DFT results

Calculations on the (110) surface of Co2Pt (I4/mmm) (3.7 Å film) with MACE-MPA-0 (machine-learned potential) yield a surface energy σ of 2.19 J/m2.
Calculations on a (11-20)-oriented HfNiGe surface (#186) (8.1 Å thick film) with r2SCAN yield a surface energy σ of 2.30 J/m2.
With r2SCAN, we obtain for the (110) surface of Li2NiIn (F-43m) (6.5 Å film) a surface energy σ of 0.97 J/m2.
With HISS+SOC, we obtain for a (110)-oriented Y<sub>2</sub>SbTe surface (#123) (18.3 Å thick film) (remark: doubtful: it includes the strain energy of another functional's geometry) a surface energy σ of 0.49 J/m2.
With PET-OMAD-S (machine-learned potential), we obtain for a (11-20)-oriented Hf<sub>2</sub>AsP surface (#160) (9.1 Å thick film) a surface energy σ of 1.81 J/m2.
With r2SCAN+rVV10, we obtain for a (001) slab of GeO<sub>2</sub> (germanium dioxide) (#12) (15.1 Å thick film) a surface energy σ of 0.94 J/m2.
Calculations on a (100)-oriented BaSr<sub>2</sub>O<sub>3</sub> surface (#71) (7.4 Å thick film) with PBEsol yield a surface energy σ of 0.95 J/m2.
With optB88-vdW, we obtain for the (10-10) surface of Ti3Ir2Ge3 (P-62m) (12.2 Å film) (remark: doubtful: it includes the strain energy of another functional's geometry) a surface energy σ of 2.06 J/m2.
With HSE06, we obtain for a (010)-oriented SrBiO<sub>2</sub>Br surface (#11) (10.6 Å thick film) a surface energy σ of 0.47 J/m2.
Calculations on a (010)-oriented AgBi<sub>2</sub>O<sub>3</sub>F surface (#11) (8.9 Å thick film) with r2SCAN+D4 yield a surface energy σ of 0.54 J/m2.
Calculations on a (110)-oriented MnFe<sub>4</sub>Ni<sub>5</sub> surface (#83) (15.6 Å thick film) with PBEsol yield a surface energy σ of 2.93 J/m2.
Calculations on a (100)-oriented LuCuO<sub>3</sub> surface (#62) (6.1 Å thick film) with MACE-MPA-0 (machine-learned potential) yield a surface energy σ of 0.85 J/m2.